Calculated properties

At the PBE+D3 level, a sheet of In2GaSe2S (remark: doubtful: it includes the strain energy of another functional's geometry) shows an energy of mixing from In2GaSe3 and In2GaS3 as such sheets of -0.123 meV/atom.